DFT results

ωB97M-V//ωB97X-D3(BJ) run on the gas-phase oxidative addition IrCl(CO)2 + SiH2Cl2 → IrH(SiHCl2)Cl(CO)2 (remark: this method missed its lab check on transition metals' reaction enthalpies) finished: H(products) − H(reactants) at 298 K = -139.3 kJ mol⁻¹, Gibbs free energy of reaction at 100 °C and 1 bar = -74.4 kJ mol⁻¹, Gibbs free energy of reaction at 200 °C and 1 bar = -56.2 kJ mol⁻¹, Gibbs free energy of reaction at 300 °C and 1 bar = -38.0 kJ mol⁻¹, Gibbs free energy of reaction at 400 °C and 1 bar = -20.0 kJ mol⁻¹
RPBE//PBE0-D3(BJ) run on gas-phase reaction Al(CH3CH(CH2)CH3)2(Me-amd) → Al(CH3CH(CH2)CH3)2 + Me-amd, Me-amd: N,N'-dimethylacetamidinate (remark: not checked against measurements) finished: 298 K enthalpy of reaction = 407.9 kJ mol⁻¹
ωB97M-V//ωB97X-D3(BJ) run on the gas-phase silylation Pt(MeCp)(CH3)3 + SiH4 → Pt(SiH3)(CH3)3 + MeCpH, MeCpH: 1-methylcyclopentadiene (remark: not checked against measurements; a species has a lower, rearranged form) finished: H(products) − H(reactants) at 298 K = 79.5 kJ mol⁻¹, Gibbs free energy of reaction at 100 °C and 1 bar = 60.3 kJ mol⁻¹, Gibbs free energy of reaction at 200 °C and 1 bar = 54.9 kJ mol⁻¹, Gibbs free energy of reaction at 300 °C and 1 bar = 49.5 kJ mol⁻¹, Gibbs free energy of reaction at 400 °C and 1 bar = 44.1 kJ mol⁻¹
CCSD(T)//ωB97X-D3(BJ) run on metathesis reaction YCl₃ + AlH₃ → YHCl₂ + AlH₂Cl in the gas phase (remark: not checked against measurements) finished: H(products) − H(reactants) at 298 K = 70.0 kJ mol⁻¹
ωB97M(2)//PBE0-D3(BJ) run on the gas-phase reaction BH2(iPr) → BH + C3H8 (remark: not checked against measurements) finished: molar enthalpy of reaction, Δ_rH_m, at 298 K = 352.9 kJ mol⁻¹
PBE0-D3(BJ) run on the gas-phase reaction TiH(OiPr)3 → Ti(OiPr)2 + iPrOH (remark: not checked against measurements) finished: molar enthalpy of reaction, Δ_rH_m, at 298 K = 265.9 kJ mol⁻¹, entropy of reaction, ΔS_rxn (T = 298 K, P = 1 bar) = 193 J/(mol K)
optB88-vdW//PBE0-D3(BJ) run on gas-phase reaction Ru(dmpd)2 → Ru(CH3C(CH2)CHC(CH2)CH2) + CH3C(CH2)CH2C(CH2)CH3, dmpd: 2,4-dimethylpentadienyl (remark: not checked against measurements) finished: 298 K enthalpy of reaction = 392.3 kJ mol⁻¹
optB88-vdW//PBE0-D3(BJ) run on gas-phase reaction SiCl3CH3 → SiCl2CH2 + HCl finished: 298 K enthalpy of reaction = 325.0 kJ mol⁻¹